- tetragonal Zr₂TiAu (P4/mmm, #123): r2SCAN+rVV10 density of states within about 0.2 eV of the Fermi level 0.844 states/eV per atom, mean Fermi velocity 2.620 10⁵ m/s
- tetragonal Ge₃Si₂C (I-4m2, #119), biaxially strained by -1% in the (001) plane: GFN1-xTB (tight binding) density of states within about 0.2 eV of the Fermi level 0.052 states/eV per atom, energy relative to the unstrained cell 1.847 meV/atom, mean in-plane stress, positive in tension -1.460 GPa
- TiNbMoSi6 (P2): vdW-DF-cx density of states within about 0.2 eV of the Fermi level 0.331 states/eV per atom
- tetragonal Ti₂Ag (I4/mmm, #139): LDA density of states within about 0.2 eV of the Fermi level 0.792 states/eV per atom, mean Fermi velocity 3.172 10⁵ m/s
- hexagonal GaGe₅ (P-6m2, #187): r2SCAN+SOC density of states within about 0.2 eV of the Fermi level 0.434 states/eV per atom
- hexagonal Ni₆GeSi₂ (P-6, #174), using the Pd₆GeSi₂ cell parameters: r²SCAN density of states within about 0.2 eV of the Fermi level 0.393 states/eV per atom
- orthorhombic Hf₂Nb₂N₃ (Imm2, #44), using the Hf₂W₂N₃ cell parameters: OFR2 density of states within about 0.2 eV of the Fermi level 0.385 states/eV per atom
- tetragonal CuGaGe (P4/nmm, #129): r²SCAN density of states within about 0.2 eV of the Fermi level 0.369 states/eV per atom, Drude plasma energy (mean over directions) 7.471 eV, Drude plasma energy (in the basal plane) 7.569 eV, Drude plasma energy (along c) 7.269 eV, resistivity times mean free path, ρλ (mean over directions) 9.525 10⁻¹⁶ Ω m², resistivity times mean free path, ρλ (in the basal plane) 9.313 10⁻¹⁶ Ω m²
- cubic IrZn₂ (Fm-3m, #225): PBEsol density of states within about 0.2 eV of the Fermi level 0.348 states/eV per atom, mean Fermi velocity 6.879 10⁵ m/s, Drude plasma energy (mean over directions) 5.632 eV, resistivity times mean free path, ρλ (mean over directions) 12.37 10⁻¹⁶ Ω m²
- monoclinic ordered Sn₀.₃₇₅Si₀.₁₂₅Ge₀.₅ (Cm, #8): r2SCAN+SOC density of states within about 0.2 eV of the Fermi level 0.064 states/eV per atom
- hexagonal La₂PdCuGe₂ (P-6m2, #187), uniaxially strained by +0.8% along [1-100]: r2SCAN+SOC density of states within about 0.2 eV of the Fermi level 0.512 states/eV per atom, energy relative to the unstrained cell 0.521 meV/atom, uniaxial stress, positive in tension 0.886 GPa
- NbPdAl (P63/mmc), on the lattice of NbPdGa: rSCAN density of states within about 0.2 eV of the Fermi level 0.637 states/eV per atom